First-principles data

Ga₄Al₅InP₄Sb₆ in No. 8 / DFT (PBEsol) / E_form: -0.18 eV atom⁻¹
intermetallic Ca₂Cu₃Zn in No. 194 / hybrid DFT (HSE06) (remark: doubtful: it includes the strain energy of another functional's geometry) / E_form: -0.10 eV atom⁻¹
Fr₂NiHF₃ in No. 42 / DFT (PBEsol) / E_form: -1.74 eV atom⁻¹
potassium sodium lead oxide K₂Na₂PbO₄ in No. 12 / hybrid DFT (HSE06) / E_form: -1.22 eV atom⁻¹